{"formula": "clean (111) surface of rhodium", "case": "band of the bend of CH bonded to two C and Rh (mixed with the C-C stretch of CH bonded to two C and Rh; the 3rd highest in wavenumber of 6 such; 2 modes per cell) at the reacting site before the step C5H5* + H* → CpH (earlier: CpH dissociates at a bond to H), simulation cell of 1.0 nm²", "xc": "r²SCAN+rVV10", "remark": "such values missed their lab check in r2SCAN+rVV10", "harmonic wavenumber (intensity-weighted mean) [cm-1]": 1053}
{"formula": "α-cristobalite SiO2(101) with 4.9 single silanols per nm²", "case": "band of the bend of OH bonded to Si (mixed with the Si-O stretch of OH bonded to Si; motion of the slab's own bonds; the lower in wavenumber of 2 such; one mode per cell) at the reacting site before the step O-SiMe3* + WF6 → O-WF5* + SiMe3F (earlier: SiMe3(NMe2) binds at O-H and loses NMe2 as HNMe2), 1.6 nm² cell", "xc": "rev-vdW-DF2", "remark": "such values missed their lab check in r2SCAN+rVV10", "harmonic wavenumber [cm-1]": 866}
{"formula": "OH-terminated amorphous InGaZnO₄ (6.9 OH nm⁻²)", "case": "band of the rock of CH3 bonded to C (mixed with the twist of CH2 bonded to C and Zn; the higher in wavenumber of 2 such; one mode per cell) at the reacting site after the step O-H* + ZnEt2 → O-ZnEt* + C2H6, simulation cell of 1.2 nm²", "xc": "rev-vdW-DF2", "remark": "such values missed their lab check in r2SCAN+rVV10; one small patch, and a learned potential made the glass; the product may have lower forms", "harmonic wavenumber [cm-1]": 1214}
{"formula": "(111)-oriented diamond with hydrogen termination (one H per topmost C)", "case": "band of the skeletal bend at N bonded to two C and Hf (mixed with the skeletal bend at Hf bonded to C and three N; symmetric Hf-N stretch of N bonded to two C and Hf; one mode per cell) at the reacting site after the step C-H* + Hf(NMe2)4 → C-Hf(NMe2)3* + HNMe2, simulation cell of 0.9 nm²", "xc": "rev-vdW-DF2", "remark": "the product may have lower forms", "harmonic wavenumber [cm-1]": 315}
{"formula": "wurtzite GaN", "sg": "P63mc", "case": "B on Ga's site next to Sc on Ga's site, charge +1, Cs symmetry, local vibrational mode: the highest of 8, mainly a stretch of N-B", "xc": "RPBE at r²SCAN's lattice", "harmonic wavenumber [cm-1]": 1011}
{"formula": "β-Si₃N₄(0001) with 6.0 NH₂/nm² and 6.0 NH/nm²", "case": "band of the symmetric N-H stretch of weakly hydrogen-bonded NH2 bonded to Si (4 modes per cell) at the reacting site before the step Ru(chd)(CO)3 → Ru(chd)(CO)2* + CO (chd = 1,3-cyclohexadiene), simulation cell of 1.5 nm²", "xc": "rev-vdW-DF2", "remark": "such values missed their lab check in r2SCAN+rVV10", "harmonic wavenumber (intensity-weighted mean) [cm-1]": 3391}
{"formula": "bare (0001) surface of α-Al₂O₃", "case": "band of the symmetric N-C stretch of CH3 bonded to N (the lower in wavenumber of 2 such; one mode per cell) at the reacting site after the step SiMe2(NMe2)2 → SiMe2(NMe2)* + NMe2*, simulation cell of 1.4 nm²", "xc": "PBEsol", "remark": "such values missed their lab check in r2SCAN+rVV10; other bonds also changed, which the equation doesn't show; the product may have lower forms", "harmonic wavenumber [cm-1]": 909}
{"formula": "OH-terminated 4H-SiC(0001) (one OH per surface Si atom)", "case": "band of the bend of OH bonded to Si (the higher in wavenumber of 2 such; one mode per cell) at the reacting site after the step O-H* + SiMe3(NMe2) → O-SiMe3* + HNMe2, simulation cell of 1.0 nm²", "xc": "rev-vdW-DF2", "remark": "an idealized termination; the product may have lower forms", "harmonic wavenumber [cm-1]": 958}
{"formula": "zinc blende gallium arsenide", "sg": "F4̄3m", "case": "complex formed by a H interstitial defect and an O atom occupying an As lattice site (Hᵢ–O_{As}), charge 0, C3v symmetry, local vibrational mode: the 3rd highest of 4, shared by the defect's O and H, 2-fold degenerate", "xc": "PBEsol at r²SCAN's lattice", "remark": "the cell may be too small", "harmonic wavenumber (64-site cell, one k-point) [cm-1]": 394}
{"formula": "hydroxylated monoclinic HfO2(-111), with 2.3 terminal OH and 2.3 bridging OH per nm²", "case": "band of the antisymmetric Si-Cl stretch of Cl bonded to Si (2 modes per cell) at the reacting site after the step O-H* + Si2Cl6 → O-Si(SiCl3)Cl2* + HCl (SiCl3 = trichlorosilyl), 1.3 nm² cell", "xc": "r²SCAN+rVV10", "remark": "such values missed their lab check in r2SCAN+rVV10; the product may have lower forms", "harmonic wavenumber (intensity-weighted mean) [cm-1]": 570, "harmonic wavenumber with D in place of H [cm-1]": 572}
{"formula": "Ru(0001), with a quarter layer of O in hcp hollows (2×2)", "case": "band of the antisymmetric Ti-O stretch of O bonded to three Ru and Ti (mixed with the Ru-O stretch of O bonded to three Ru and Ti; one mode per cell) at the reacting site after the step TiCl4 → TiCl3* + Cl*, 1.0 nm² cell", "xc": "rev-vdW-DF2", "remark": "such values missed their lab check in r2SCAN+rVV10; the product may have lower forms", "harmonic wavenumber [cm-1]": 507}
{"formula": "(2×2)-O/Ir(111), 0.25 ML in fcc hollow sites", "case": "band of the C-H stretch of CH bonded to two C, Ir and Pt (mixed with the symmetric C-H stretch of CH3 bonded to Pt; one mode per cell) at the reacting site after the step Pt(MeCp)Me3 → C9H15Pt* + H* (Pt(MeCp)Me3 dissociates at a C-H bond of the ring's methyl), simulation cell of 1.0 nm²", "xc": "rev-vdW-DF2", "remark": "such values missed their lab check in r2SCAN+rVV10; the product may have lower forms", "harmonic wavenumber [cm-1]": 2929}
{"formula": "cubic Y2O3", "sg": "Ia-3", "case": "Hf on Y's site next to interstitial H, charge 0, C1 symmetry, local vibrational mode: the 2nd highest of 3", "xc": "r2SCAN", "harmonic wavenumber [cm-1]": 1109, "harmonic wavenumber (D in place of the defect's H) [cm-1]": 798}
{"formula": "clean InAs(110) slab", "case": "band of the antisymmetric C-H stretch of CH3 bonded to Si (6 modes per cell) at the reacting site after the step SiMe3(NMe2) → SiMe3* + NMe2*, simulation cell of 1.6 nm²", "xc": "rev-vdW-DF2", "remark": "the product may have lower forms", "harmonic wavenumber (intensity-weighted mean) [cm-1]": 2997}
{"formula": "(110)-oriented silicon with hydrogen surface termination outside the reaction site", "case": "band of the rock of GeH3 bonded to Ge (4 modes per cell) at the reacting site after the step Ge2H6(g) → GeH3* + GeH3* (at two bonded surface atoms (bare Ge and bare Ge)), simulation cell of 1.3 nm²", "xc": "PBEsol", "remark": "the product may have lower forms", "harmonic wavenumber (intensity-weighted mean) [cm-1]": 442}
{"formula": "otherwise H-covered Ge(110)", "case": "band of the Ge-H stretch of GeH bonded to three Ge (2 modes per cell) beside the reacting site before the step H2S(g) → SH* + H* (at two bonded surface atoms (bare Ge and bare Ge)), 1.4 nm² cell", "xc": "r²SCAN+rVV10", "harmonic wavenumber (intensity-weighted mean) [cm-1]": 2032, "anharmonic wavenumber (Morse estimate) [cm-1]": 1951, "harmonic wavenumber with D in place of H [cm-1]": 1447}